When wurtzite ZnS (-3% [11-20] uniaxial strain) is calculated with PBEsol, the mean lateral strain ε_lat is 0.868 %. When Hf2Ti2CN3 (R-3m) (+4.5% uniaxial strain along [0001]) is calculated with PBE, the mean lateral strain ε_lat is -1.012 %. When Al2ScN3 (P3m1) (+1.5% uniaxial strain along [1-100]) is calculated with PBEsol, the mean lateral strain ε_lat is -0.466 %. When 3R-AgAlO2 (-2.4% [0001] uniaxial strain) is calculated with PBEsol, the mean lateral strain ε_lat is 0.522 %. When HfZrNi6 (P-6m2) (+3% [11-20] uniaxial strain) is calculated with PBE (remark: doubtful), the mean lateral strain ε_lat is -0.904 %. When ST12 Ge (+1.5% [110] uniaxial strain) is calculated with PBE, the mean lateral strain ε_lat is -0.391 %. When β-Sn3N4 (P63/m) (-1.5% uniaxial strain along [0001]) is calculated with PBEsol, the mean lateral strain ε_lat is 0.421 %. When InGaAlSb3 (P3m1) (+1.5% [1-100] uniaxial strain) is calculated with PBEsol, the mean lateral strain ε_lat is -0.397 %. We ran PBEsol on Hf3Mo2CrN6 (P3m1) (-1% uniaxial strain along [11-20]) (remark: not the ground state) and found that its mean lateral strain ε_lat is 0.209 %. We ran PBEsol on MgLa6Al (P4/mmm) (+1% uniaxial strain along [001]) and found that its mean lateral strain ε_lat is -0.307 %. We ran PBEsol on Co2Cu2Al (Imm2) (-1.5% [100] uniaxial strain) (remark: doubtful) and found that its mean lateral strain ε_lat is 0.518 %. We ran r²SCAN on Cu3V2Sb4 (P6_3/mmc) (-2.25% [1-100] uniaxial strain) and found that its mean lateral strain ε_lat is 0.621 %. We ran PBE+D3(BJ) on Sn2Mo2S7Se (P3m1) (+1.5% [11-20] uniaxial strain) and found that its mean lateral strain ε_lat is -0.372 %. When Bi7Sb (R3m) (-1% [0001] uniaxial strain) is calculated with PBE, the mean lateral strain ε_lat is 0.214 %. When Ir2Pd (I4/mmm) (-4.5% [001] uniaxial strain) is calculated with PBE, the mean lateral strain ε_lat is 1.586 %. We ran PBE on monoclinic WO3 (P21/c) (+0.8% uniaxial strain along [001]) (remark: doubtful: the cells may differ in a second way, such as a distortion that only some of them made, so their differences needn't come from the stated change) and found that its mean lateral strain ε_lat is -0.384 %.